| Formula | Symmetry | Theory | Result |
|---|---|---|---|
| gamma-Ti3O5 | - | AM05 | density of states within about 0.4 eV of the Fermi energy 0.717 states/eV per atom |
| Sc4AgNi2Li | R-3m | DFT (PBEsol) | density of states within about 0.2 eV of the Fermi energy 0.721 states/eV per atom; Voigt–Reuss–Hill shear modulus 33.07 GPa; aggregate Young's modulus Y (VRH) 88.18 GPa; C11 133.0 GPa; C12 67.72 GPa; C13 65.88 GPa |